With r2SCAN on r2SCAN+rVV10 geometries, we obtain for the reaction As-Se + HF → As-F + H-Se of one molecule with one As-Se bond in amorphous As$_{2}$Se$_{3}$ network (at one 2.41 Å bond picked as typical, with the attacked As bonded to 3 Se, and the leaving Se to 2 As at an angle of 94° to the bond) (remark: the same calculation in r2SCAN+rVV10 missed its lab check on reaction energies; a learned potential made the glass) a reaction energy (from the free gas and the empty glass, negative if favourable) of 0.58 eV. Calculations on the reaction Co(acac)3* + H* → Co(acac)2* + Hacac* on Co/Si-terminated CoSi(100) precovered with 10.2 H per nm² (1.56 nm² cell, Hacac: acetylacetone (enol), acac: acetylacetonate) with optB88-vdW//rev-vdW-DF2 (remark: the same calculation in rev-vdW-DF2 missed its lab check on clean surfaces' barriers; the barrier may be too low, as DFT didn't follow the whole path; DFT didn't follow the whole path) yield an activation barrier from the separately adsorbed reactants of 1.18 eV. Calculations on a regular Si-Si bond with added 2 F near the interface of SiO$_{2}$ on Si$_{0.75}$Ge$_{0.25}$(001) strained to Si (1.6 Å into the Si0.75Ge0.25 from interface 1) with HISS (remark: one site in one model; shallow levels aren't counted; its depth differs with its charge) yield a stable charge across the gap of Si0.75Ge0.25 of 0.00 e. Calculations on a substitutional Mo dopant in cubic Al (Fm$\bar{3}$m) with RPBE on r2SCAN geometries (remark: not checked against measurements) yield a solution energy (against bulk Mo) of -0.69 eV. With GGA-PBEsol, we obtain for the band of the Hf-O stretch of OH bonded to Hf (2 modes per cell) on a-HfO$_{2}$ (6.7 OH/nm²) (1.2 nm² cell) (remark: one small patch, and a learned potential made the glass) a mean length of the stretching bonds of 2.017 Å. With RPBE, we obtain for Ru substituting for Co at the coincidence interface of Si-terminated CoSi2(111) with Ta-terminated WC-type TaN(0001) (one solute atom per 0.86 nm², matched at 7:12 surface cells, rotated by 10.9°, TaN strained by -2.2% and -2.2%) (remark: not checked against measurements; an idealized interface, with no sites tried inside the TaN) a segregation energy from a substitutional site in bulk CoSi2 (negative if bound) (most stable site) of -0.95 eV. Calculations on Si on Ga's site with added H near the interface of SiO2 on the polar faces of GaN (3.3 Å into the GaN from interface 1, the Ga face, (0001), of GaN against SiO2) with r²SCAN (remark: one site in one model; not checked against measurements) yield a passivation reaction energy (negative if exothermic) exchanging atoms with H2 molecules (Fermi level at mid-gap of GaN) of 0.81 eV. Calculations on SiH$_{3}$Cl adsorbed on the silicon-terminated (112) face of tetragonal WSi$_{2}$ already carrying 9.6 silicon adatoms per square nanometer (1.24 nm² cell) with RPBE//rev-vdW-DF2 (remark: the same calculation in rev-vdW-DF2 missed its lab check on clean surfaces) yield an adsorption energy (negative if bound) of 0.25 eV and a change in adsorption energy from the clean surface (positive if weaker) of 0.10 eV. Calculations on the reaction Ni(iPr-dad)* → Ni(CH3CH(CH2)NCHCHNCH(CH3)CH3)* + H* on Al-terminated NiAl(100) (iPr-dad: 1,4-diisopropyl-1,4-diazabutadiene) with harmonic transition-state theory on r2SCAN+rVV10//rev-vdW-DF2 (remark: the same calculation in rev-vdW-DF2 missed its lab check on barriers) yield a log10 of the forward rate constant in s⁻¹ (200 °C) of 1.2, a log10 of the forward rate constant in s⁻¹ (300 °C) of 3.2, a log10 of the forward rate constant in s⁻¹ (400 °C) of 4.6 and a log10 of the backward rate constant in s⁻¹ (300 °C, per site at unit coverages) of -4.7. Calculations on N on O's site next to Ti on Hf's site in HfZrO4 (Pc) (polar orthorhombic phase, Hf and Zr in alternate (001) planes, charge 0, spin 1/2, on the O site with 2 Hf and 1 Zr at a mean 2.11 Å, about C1 symmetry, nucleus: O with 2 Hf at 2.03 to 2.16 Å and 1 Zr at 2.16 Å, 2.69 Å from the atom with the most spin) with r2SCAN on HSE06 geometries (remark: this charge is never the stable one) yield a quadrupole coupling eQVzz/h of ¹⁷O of 1.56 MHz and a net spin on the atom (in its Voronoi cell) of 0.042 electrons. With GGA-PBEsol, we obtain for the band of the O-H stretch of hydrogen-bonded OH bonded to two Al (the lower in wavenumber of 2 such; one mode per cell) at the reacting site before the step O-SiMe3* + Al2Me6 → O-Al2Me5* + SiMe4 (earlier: SiMe3(NMe2) binds at O-H and loses NMe2 as HNMe2) on hydroxylated α-Al2O3(0001), with 15.3 bridging OH per nm² (1.4 nm² cell) (remark: such values missed their lab check in r2SCAN+rVV10) a harmonic wavenumber of 3423 cm-1. With binary-encounter-Bethe (BEB) theory on G0W0 levels//ωB97X-D3(BJ), we obtain for gaseous IrCl (name: iridium monochloride) (remark: not checked against measurements) an electron-impact ionization rate coefficient (Maxwellian electrons, kT = 2 eV) of 5.8e-16 m³/s, an electron-impact ionization rate coefficient (Maxwellian electrons, kT = 3 eV) of 4e-15 m³/s, an electron-impact ionization rate coefficient (Maxwellian electrons, kT = 5 eV) of 2.2e-14 m³/s and an electron-impact ionization rate coefficient (Maxwellian electrons, kT = 10 eV) of 9.4e-14 m³/s. Calculations on gaseous InMe2(iPr-amd) (name: (N,N'-diisopropylacetamidinato)dimethylindium) with binary-encounter-Bethe (BEB) theory on G0W0 levels//ωB97X-D3(BJ) (remark: not checked against measurements) yield an electron energy at the peak of the ionization cross section of 74 eV. With r2SCAN+rVV10//rev-vdW-DF2, we obtain for the reaction Ru(EtCp)(dmpd)* → Ru(dmpd)* + (EtCp)* on Ru(10-15) precovered with 11.8 H per nm² (1.69 nm² cell, dmpd: 2,4-dimethylpentadienyl) (remark: the same calculation in rev-vdW-DF2 missed its lab check on clean surfaces' barriers; the barrier may be far too high, as the path may not begin at the reactant's lowest pose; DFT didn't follow the whole path; the clean surface's value is doubtful) an energy of the transition state less that on the clean surface, both relative to the gas of 3.16 eV. Calculations on Ba on the Al site in monoclinic GaAl$_{7}$N$_{8}$ (Cm) (an ordered alloy, on the 2a site with 4 N neighbours at a mean 1.90 Å) with HSE06 (remark: a lower state may be missing; a further charge may be stable; not checked against measurements) yield a highest stable charge of 2 e and a lowest stable charge of -1 e. Calculations on an O atom (bonded to 2 Ga and 2 Zn at 1.88 to 2.13 Å) in amorphous Ga-Zn oxide (Ga:Zn = 5:1) (defect-free, quenched sample 4) with HSE06 on r2SCAN geometries (remark: such values missed their lab check; a learned potential made the glass; the sign means little, as η is near 1) yield a quadrupole coupling C_Q of ¹⁷O of 2.13 MHz. Calculations on Bi on the Y site in C-type Y$_{2}$O$_{3}$ (charge -1, spin 1/2, on the Y site with 6 O at a mean 2.28 Å, about C3 symmetry, nucleus: Y with 6 O at 2.19 to 2.38 Å, 3.56 Å from the atom with the most spin, mean of 3 alike) with DD-PBE0 on HSE06 geometries (remark: this charge is never the stable one; the isotropic part lacks core polarization) yield an isotropic ⁸⁹Y hyperfine coupling a of 0.45 MHz and an axial ⁸⁹Y hyperfine coupling b (A∥ = a + 2b) of -0.33 MHz. With ωB97M-V//ωB97X-D3(BJ), we obtain for gaseous Te(hmds) (name: (bis(trimethylsilyl)amido)tellurium) (remark: not checked against measurements) an adiabatic electron affinity of 2.04 eV. Calculations on a C atom (bonded to 3 H and Al; C-Al 1.98 Å; one of 2 alike) of intact adsorbed AlMe3 on α-quartz SiO2(10-10) with 7.6 vicinal silanols per nm² (coverage 0.76 per nm²) with PBEsol ΔSCF on r2SCAN+rVV10 geometries (remark: not checked against measurements) yield a core-level C 1s binding-energy shift (relative to C bonded to 3 H and Al in gaseous AlMe3) of -0.72 eV. With harmonic transition-state theory on r2SCAN+rVV10//rev-vdW-DF2, we obtain for the Co(CO)$_{3}$(NO)* → Co(CO)$_{3}$* + NO* step on a mixed Al/Co-terminated CoAl(110) slab carrying 3.3 co-adsorbed C$_{2}$H$_{5}$ per nm² (0.91 nm² cell) (remark: the same calculation in rev-vdW-DF2 missed its lab check on clean surfaces' barriers; the energy of spin polarization is rev-vdW-DF2's; the barrier may be too high, as the path starts above the reactants' lowest state; the program warned about an electronic state; the slab's lower magnetic state isn't used; may be too fast, as any rise to the separated fragments isn't counted) a log10 of the forward rate constant in s⁻¹ (200 °C) of 1.3, a log10 of the forward rate constant in s⁻¹ (300 °C) of 3.4 and a log10 of the forward rate constant in s⁻¹ (400 °C) of 4.9. With GGA-PBEsol, we obtain for H GB diffusion in bcc Nb (along the Σ3(112)[1$\bar{1}$0] STGB) (remark: the same calculation in r2SCAN missed its lab check) a migration barrier of the interstitial H (along [1-10]) of 0.18 eV and a migration barrier of the interstitial H (along [11-1]) of 0.21 eV. Calculations on the reaction Ru(chd)* → Ru(cyclo[CH2CHCHCHCHCH])* + H* on Al/Ru-terminated RuAl(110) (chd: 1,3-cyclohexadiene) with harmonic transition-state theory on rev-vdW-DF2 (remark: this method missed its lab check on barriers; the barrier may be too low, as DFT didn't follow the whole path) yield a log10 of the forward rate constant in s⁻¹ (200 °C) of 9.7, a log10 of the forward rate constant in s⁻¹ (300 °C) of 10.3 and a log10 of the forward rate constant in s⁻¹ (400 °C) of 10.7. Calculations on a Ga atom (neighbours O at 1.90, 1.95, 1.98 and 2.03 Å; H at 1.69 Å; nearest metal Zn at 2.82 Å; 1.69 Å from the defect) at an O vacancy with one H 3.9 Å away (charge -1; as H on metal; the missing O was bonded to 1 Ga and 3 Zn; the metals nearest to the vacant site are Ga at 1.6 Å, Zn at 1.6 Å, Ga at 2.0 Å, Ga at 3.2 Å and Ga at 3.3 Å) in In-Ga-Zn oxide (amorphous, 1:3:2 metal atomic ratio) with LAK ΔSCF on r2SCAN geometries (remark: not checked against measurements; a learned potential made the glass; it may ionize in a larger cell; metals trap two of the electrons, and in HSE06 such forms are almost never as stable as charge +1; without the cell's charged background, about 0.2 eV higher per unit of positive charge) yield a core-level Ga 2p binding-energy shift (relative to its element's mean in the defect-free film) of 0.03 eV. With ωB97X-D3(BJ), we obtain for the transition state of the gas-phase reaction CoCp2 + Si(OCH3)(OSiH3)3 → Co(CH3O)Cp + Si(OSiH3)3(cyclo[CHCHCHCHCH]) (quartet path; second reactant: a molecular model of a methoxy group; surface modeled: silica) (remark: another of the model's groups binds in the highest saddle, which may lie too low) a net spin population on the first reactant's atoms of 2.91.